First-principles data

gas-phase reaction SiMe3(OEt) + NH3 → SiMe2(NH2)(OEt) + CH4 | transition-state theory on ωB97M(2)//PBE0-D3(BJ) (remark: not checked against measurements; the barrier from the reactants' complex may be much higher) | log10 of the reaction frequency per molecule (s⁻¹) in 100 Pa of co-reactant at 200 °C: -20.3 | log10 of the reaction frequency per molecule (s⁻¹) in 100 Pa of co-reactant at 300 °C: -16.3 | log10 of the reaction frequency per molecule (s⁻¹) in 100 Pa of co-reactant at 400 °C: -13.5